{"compound": "NbNaN2", "space_group": "R-3m", "method": "r²SCAN", "magnetization M [μB per atom]": 0.00}
{"compound": "Ge, doped with 10^19.84 cm⁻³ Ga, grown at 880 °C", "method": "HSE (25% exact exchange in Si, 33% in Ge) defect energies with mass action", "remark": "an upper limit", "log10 of the compensating charge density in cm⁻³": 12}